compound	system	theory	remark	Hf 4f binding energy shift relative to the average inside the amorphous HfO2 [eV]	Hf 4f BE shift due to initial-state effects, relative to the average BE inside the a-HfO2 layer [eV]	final-state contribution to the Hf 4f core-level shift relative to the mean line inside the amorphous HfO2 [eV]
HfO2/SiO2 on Si0.75Ge0.25(001) strained to Si	Hf atom (bonded to 6 O at 1.98 to 2.35 Å; 3.7 Å into the amorphous HfO2 from the SiO2/HfO2 interface nearest the channel's lower face) in a stack	PBEsol ΔSCF on HSE06 geometries	atoms' shifts narrowly missed their lab check; one small model of the interface; the alloy is an ordered stand-in; a final state kept from drawing electrons into an empty level; the frozen core made Hf's shifts 21% too large in test molecules	-0.22	-0.24	0.02